Simulation summary

We ran DFT-PBEsol on a neutral vacant Au site (next to 3 As) in hexagonal Sr₂Au₂PAs (P6̄m2, #187) (24-atom supercell, elemental reference states) and found that its formation energy is 0.74 eV.
We ran PET-OMAD-S (machine-learned potential) on a neutral Pt interstitial in BaPt2Zn2 (I4/mmm) (25-atom cell, from the pure elements) and found that its formation energy is 1.31 eV.
We ran MACE-MPA-0 (machine-learned potential) on a neutral vacant Sc site in cubic Sc₄CdZnO₈ (F4̄3m, #216) (28-atom supercell, elemental reference states) and found that its formation energy is 12.70 eV.
We ran DFT-HSE06 on a neutral Ti-on-W antisite (next to 2 Ti and 6 W) in Ti3W5 (C2/m) (24-atom cell, Ti-rich) (remark: doubtful: it includes the strain energy of another functional's geometry) and found that its formation energy is 0.20 eV.
We ran r2SCAN+rVV10 on a neutral Y vacancy in Y2Ni2O7 (Fd-3m) (44-atom cell, from the pure elements) and found that its formation energy is 14.19 eV.
When a neutral vacant N site (next to 3 Hf and 3 Y) in monoclinic Y₂Hf₂N₃ (C2/m, #12) (35-atom supercell, elemental reference states) is calculated with DFT-HSE06 (remark: doubtful: it includes the strain energy of another functional's geometry), the formation energy is 4.27 eV.
When a neutral Cr-on-Ga antisite in V4Cr3Ga (P4/mmm) (32-atom cell, from the pure elements) is calculated with DFT-r2SCAN, the formation energy is 0.76 eV.
When a neutral S interstitial in NiSO4 (Cmcm) (48-atom cell, from the pure elements) is calculated with DFT-r2SCAN (remark: not the ground state), the formation energy is 4.18 eV.
When a neutral vacant Sr site in hexagonal ordered SrGa₁.₅Al₀.₅ (P6̄m2, #187) (24-atom supercell, elemental reference states) is calculated with DFT-PBEsol, the formation energy is 3.31 eV.
When a neutral vacant Ga site (site 3 of 6) in orthorhombic ordered GaAs₀.₆₂₅Sb₀.₃₇₅ (Pmm2, #25) (32-atom supercell, elemental reference states) is calculated with DFT-r2SCAN, the formation energy is 3.16 eV.
When a neutral vacant Ag site in monoclinic Sr₂Au₃Ag (Cm, #8) (24-atom supercell, elemental reference states) is calculated with DFT-HSE06 (remark: doubtful: it includes the strain energy of another functional's geometry), the formation energy is 0.52 eV.
When a neutral vacant Pt site (5-fold site) in tetragonal Ca₂Pt₃PdAl₄ (P4̄m2, #115) (30-atom supercell, elemental reference states) is calculated with DFT-HSE06 (remark: doubtful: it includes the strain energy of another functional's geometry), the formation energy is 3.41 eV.
When a neutral vacant Ca site in tetragonal CaCoNiSi₂ (I4̄m2, #119) (25-atom supercell, elemental reference states) is calculated with DFT-PBEsol, the formation energy is 3.54 eV.
We ran PET-OMat-S (machine-learned potential) on a neutral N vacancy in Zr6CN (P-31c) (32-atom cell, from the pure elements) and found that its formation energy is 4.16 eV.
When the neutral Li interstitial in rhombohedral Y₆UO₁₂ (R3̄, #148) (38-atom supercell, elemental reference states) is calculated with DFT-PBEsol, the formation energy is -1.19 eV.
We ran DFT-PBEsol on a neutral Y vacancy (3-fold site) in Y10Ga3As3 (P-62m) (32-atom cell, from the pure elements) and found that its formation energy is 2.56 eV.